DFT results

Cu(111)/Cu2O(111) interface; r2SCAN+rVV10 (remark: this method failed a lab check: a work of adhesion's change between two substrates); work of separation 2.01 J/m²; work of adhesion (at most twice the metal's surface energy) 2.01 J/m²; contact angle 85.2 degrees
film of AlN(10-10) [P63mc] on Sr4P2O(001) [I4/mmm]; r2SCAN+rVV10; work of separation 1.84 J/m²; shortest distance across 2.44 Å; interface dipole 2.01 eV
Pnna SnWO4(110) on P42/mnm SnO2(100), fit 3; r2SCAN+rVV10; work of separation 0.860 J/m²; shortest distance across 1.99 Å; interface dipole 0.111 eV
film of AlAs(100) [F-43m] on BiOI(001) [P4/nmm], lattice match 2; r2SCAN+rVV10; work of separation 0.217 J/m²; shortest distance across 3.09 Å; interface dipole 0.531 eV
film of AlGaAs2(100) [P-4m2] [zincblende (110)] on TmN(100) [Fm-3m]; r2SCAN+rVV10; work of separation 0.865 J/m²; shortest distance across 1.94 Å; interface dipole 2.08 eV
film of PtSi(101) [Pnma] on PtSn(10-10) [P63/mmc]; r2SCAN+rVV10; work of separation 1.82 J/m²; shortest distance across 2.60 Å; contact potential 0.579 eV
film of Pt(110) [Fm-3m] on MnSb(10-10) [P63/mmc], lattice match 2; r2SCAN+rVV10; work of separation 3.23 J/m²; shortest distance across 2.55 Å; contact potential 0.964 eV
R-3m LiCoO2(0001) on P3221 SiO2(01-11), fit 2; r2SCAN+rVV10; work of separation 0.374 J/m²; shortest distance across 1.82 Å; interface dipole -3.19 eV
film of NiS(11-20) [R3m] on Ti3InN(100) [Pm-3m]; r2SCAN+rVV10; work of separation 3.05 J/m²; shortest distance across 1.96 Å; contact potential 1.76 eV
film of Sc2C(0001) [P-3m1] on PdSe(001) [P42/mbc]; r2SCAN+rVV10 (remark: this method failed a lab check: work of separation); work of separation 3.59 J/m²
film of MoP2(111) [Cmc21] on Sb2S3(100) [Pnma]; r2SCAN+rVV10 (remark: this method failed a lab check: work of separation); work of separation 0.646 J/m²
film of MgO(100) [Fm-3m] on InI(010) [Cmcm]; r2SCAN+rVV10; work of separation 0.371 J/m²; shortest distance across 3.09 Å; interface dipole -0.0578 eV
film of TaB2(0001) [P6/mmm] on CaF2(111) [Fm-3m], lattice match 3; r2SCAN+rVV10 (remark: this method failed a lab check: work of separation); work of separation 0.742 J/m²
film of NbRu(101) [P4/mmm] on Te(10-10) [P3121]; r2SCAN+rVV10 (remark: this method failed a lab check: work of separation); work of separation 2.75 J/m²
film of LuN(100) [Fm-3m] on AgGaS2(110) [I-42d]; r2SCAN+rVV10; work of separation 0.722 J/m²; shortest distance across 1.94 Å; interface dipole -1.29 eV
I4/mmm Ba2SnO4(001) on I41/amd CaCrO4(101); r2SCAN+rVV10; work of separation 0.661 J/m²; shortest distance across 2.26 Å; interface dipole -0.591 eV